With PBE, we obtain for a CoCuSn(11$\bar{2}$0) slab in P6$_{3}$/mmc (t$_{film}$ = 4.2 Å) an electronic DOS in a window of about ±0.2 eV centered on the Fermi energy of 1.202 states/eV per atom.
Calculations on a C11b niobium disilicide(001) slab (t$_{film}$ = 8.2 Å) with PBE yield an electronic DOS in a window of about ±0.2 eV centered on the Fermi energy of 0.370 states/eV per atom.
Calculations on a (10$\bar{1}$0) slab of molybdenum mononitride (MoN) in P6$_{3}$/mmc (t$_{film}$ = 9.8 Å) with PBEsol yield an electronic DOS in a window of about ±0.2 eV centered on the Fermi energy of 0.508 states/eV per atom.
With PBE, we obtain for ZrTiSi2 in Pmc21 an electronic DOS in a window of about ±0.2 eV centered on the Fermi energy of 0.310 states/eV per atom.
Calculations on a CsCl-type LiPd(110) slab in Pm$\bar{3}$m (t$_{film}$ = 10.4 Å) with PBE yield an electronic DOS in a window of about ±0.2 eV centered on the Fermi energy of 0.380 states/eV per atom.
With PBE, we obtain for an AgCuLa(11$\bar{2}$0) slab in P$\bar{6}$m2 (t$_{film}$ = 11.5 Å) an electronic DOS in a window of about ±0.2 eV centered on the Fermi energy of 0.916 states/eV per atom.
With optB88-vdW, we obtain for a (001) film of Mg2Ag (about 10 Å thick) an electronic DOS in a window of about ±0.2 eV centered on the Fermi energy of 0.328 states/eV per atom.
With PBE, we obtain for a film, in (111) orientation, of molybdenum (Mo) (thickness ≈ 10 Å, Ag substituted for the outermost Mo) an electronic DOS in a window of about ±0.2 eV centered on the Fermi energy of 0.907 states/eV per atom.